Calculations on a Ca dopant on a Ga site next to a Fe dopant on a Ga site (Ca$_\text{Ga}$–Fe$_\text{Ga}$) in wurtzite gallium nitride in P6$_3$mc, #186 (charge -1, spin 5/2, about Cs symmetry, nucleus: Ca with 4 N at 2.22 to 2.24 Å, part of the defect, 3.17 Å from the atom with the most spin) with HSE06 hybrid DFT (remark: the isotropic part lacks core polarization) yield an isotropic ⁴³Ca hyperfine coupling a of -0.55 MHz and an anisotropic ⁴³Ca hyperfine constant b (A∥ = a + 2b) of -0.17 MHz.

Calculations on C on N's site next to Ca on Al's site in wurtzite AlN in P63mc (charge -1, spin 1/2, about C3v symmetry, nucleus: Ca with 3 N at 2.19 to 2.20 Å and 1 C at 2.25 Å, part of the defect, 2.25 Å from the atom with the most spin) with DD-PBE0 on HSE06 geometries (remark: the isotropic part lacks core polarization) yield an isotropic ⁴³Ca hyperfine coupling a of -61.6 MHz and an anisotropic ⁴³Ca hyperfine constant b (A∥ = a + 2b) of -8.20 MHz.